- AgZn₃AuO₅ (Cm, no. 8): HSE06 calculated band gap 2.35 eV
- Cs₂FeO₄ (caesium ferrate) (Pnma, no. 62), temperature: 300: Boltzmann equation in the hybrid HSE06 mean width of the phonons, as a share of their frequency, at 300 K by the Boltzmann equation in HSE06 28.10 %
- HfSnO₃ (112̄0) surface (R3m, no. 160): r2SCAN ionization energy 4.91 eV
- ZnGaPS (R3m, no. 160): r2SCAN density 4.12 g/cm³, energy above competing phases 25 meV/atom, cohesive energy 3.39 eV/atom
- Ca2BeSi3 (P6/mmm): r2SCAN net moment 0.00 μB/atom
- Be₃I₄Br₂ (I4̄2d, no. 122): HSE06+D3 calculated band gap 4.96 eV
- NiPd₄O₅ (P4₂/m, no. 84): r2SCAN+U energy of formation -0.74 eV/atom
- Sc₂MgTiB₄N₂ (R3m, no. 160): r2SCAN shear modulus 154 GPa, Young's modulus 366 GPa
- Zr3Mo3Sb4Te10 (R3m): r2SCAN+rVV10 volume 24.4 Å³/atom
- Sn₂GeRuS₄ (Cmc2₁, no. 36): r2SCAN net moment 0.00 μB/atom
- Tc₄Os₄CN (P3m1, no. 156): time-dependent r2SCAN main peak of electron energy loss by TDDFT 30.5 eV
- BaSrY₂Al₂Ti₂O₁₂ (011) surface (Cm, no. 8): r2SCAN surface energy 1.35 J/m2